DFT (PBE) run on Ge2PbSi (R3m), P-on-Ge substitution (next to 1 Pb and 3 Si), 1 in every 14 substituted finished: density of states N(E) averaged over approximately EF ± 0.4 eV = 0.243 states/eV per atom
DFT (PBEsol) run on ordered Sn0.5Si0.5O2(110) surface (C222_1), slab thickness = 10.2 Å finished: surface energy γ = 0.46 J m-2
DFT (PBE) run on ordered W0.5Mo0.5N(100) surface (Imm2), slab thickness = 5.7 Å finished: surface energy γ = 1.75 J m-2
PET-MAD-S 1.6 (machine-learned potential) run on In4ScAlN6 (P3m1) finished: volume per atom = 14.5 Å3/atom
DFT (PBEsol) run on NaAlGe (sodium aluminum germanide) (P4/nmm), (100) surface, slab thickness = 8.3 Å finished: WF = 3.26 eV
DFT-LDA run on O2STeZr2 (P2_1) finished: enthalpy of formation = -2.50 eV atom⁻¹
PET-OMAD-S (machine-learned potential) run on MgAgN (magnesium silver nitride) (Pnma), (010) surface, slab thickness = 3.6 Å (remark: doubtful) finished: surface energy γ = 0.81 J m-2
DFT (PBEsol) run on calcium nitride hydride (Ca2NH) (P-3m1), (10-10) surface, slab thickness = 6.0 Å finished: film thickness measured between the outermost atomic centers = 4.444 Å, minimum interatomic distance = 2.398 Å